Calculated properties

sodium plumbite [C2/c] | revPBE (remark: doubtful) | hole effective mass (harmonic mean over directions) 6.226 m_0
YAlTaNbO8 [P2] | DFT (PBEsol) | hole effective mass (harmonic mean over directions) 2.132 m_0
Pb₂TiSnO₆ [P4mm] | DFT (PBE) | hole effective mass (harmonic mean over directions) 0.636 m_0
Sn3GeSi2N8 [Pm], -0.75% uniaxial strain along [010] | optB88-vdW (remark: doubtful) | hole effective mass (harmonic mean over directions) 1.528 m_0
SrCaCd₄As₄ [C2/m] | DFT (PBEsol) (remark: doubtful: the gap is so narrow that the bands may be inverted) | hole effective mass (harmonic mean over directions) 0.056 m_0
La4LuSc3O12 [P-1], +2% uniaxial strain along [001] | DFT (r2SCAN) (remark: doubtful) | hole effective mass (harmonic mean over directions) 1.160 m_0
brownmillerite barium indium oxide, +2% axial strain in the [100] direction | WC (remark: doubtful) | hole effective mass (harmonic mean over directions) 0.719 m_0
WMoS₃Se [P3m1], biaxially strained by -1.2% in the (0001) plane | GFN1-xTB (tight binding) (remark: doubtful: it relaxed to a cell whose proportions differ from the given one's by over 8%) | hole effective mass (harmonic mean over directions) 0.750 m_0 | elastic strain energy 3.308 meV atom⁻¹ | average in-plane stress (tensile positive) -2.548 GPa
Li2SiO3 [Cmc21] | DFT (PBE) | hole effective mass (harmonic mean over directions) 2.453 m_0
InAl₂BN₄ [P3m1] | DFT (PBE) | hole effective mass (harmonic mean over directions) 0.705 m_0
zirconium(IV) molybdate, isolated sheet | DFT-LDA (remark: doubtful) | hole effective mass (harmonic mean over directions) 5.491 m_0
GeSi3 [R3m], -1.2% uniaxial strain along [0001] | DFT (PBEsol) | hole effective mass (harmonic mean over directions) 0.206 m_0 | elastic strain energy 1.631 meV atom⁻¹ | uniaxial tensile stress (negative in compression) -2.056 GPa
CoNb2O6 [P42/mnm] | DFT (PBE) (remark: doubtful) | hole effective mass (harmonic mean over directions) 3.419 m_0
MgCd₂Zn₂Te₅ [Imm2] | DFT-LDA | hole effective mass (harmonic mean over directions) 0.203 m_0
NaLiTaNbO₆ [C2], -1.5% axial strain in the [001] direction | DFT-LDA | hole effective mass (harmonic mean over directions) 1.877 m_0
Cd4TeS3 [P-43m] | DFT (PBEsol) | hole effective mass (harmonic mean over directions) 0.204 m_0
ZnTlGaO₄ [R3m], +2% axial strain in the [112̄0] direction | vdW-DF-cx (remark: doubtful: the gap is so narrow that the bands may be inverted) | hole effective mass (harmonic mean over directions) 1.950 m_0
Hf2ZrSiO8 [P-4m2] | DFT (PBE) | hole effective mass (harmonic mean over directions) 1.444 m_0
WMoSe₄, isolated sheet, isotropic in-plane strain of +0.5% | GFN1-xTB (tight binding) | hole effective mass (harmonic mean over directions) 0.949 m_0 | elastic strain energy 0.547 meV atom⁻¹ | average in-plane stress (tensile positive) 0.534 N/m
Mg2Ti3O8 [P63mc], on the lattice of Mg2Zr3O8 | DFT (PBE) (remark: doubtful) | hole effective mass (harmonic mean over directions) 6.795 m_0
bromine(III) fluoride [Cmc2₁] | PBEsol+D3 | hole effective mass (harmonic mean over directions) 1.763 m_0
Ge₂Si [P3m1], +1.5% axial strain in the [112̄0] direction | LAK | hole effective mass (harmonic mean over directions) 0.135 m_0
PbZnS₂ [Cm], biaxially strained by -0.75% in the (010) plane | DFT (PBEsol) | hole effective mass (harmonic mean over directions) 0.407 m_0 | elastic strain energy 0.822 meV atom⁻¹ | average in-plane stress (tensile positive) -0.387 GPa
CdZnW₂O₈ [P2], biaxially strained by +0.8% in the (100) plane | PBEsol+U (remark: doubtful) | hole effective mass (harmonic mean over directions) 1.224 m_0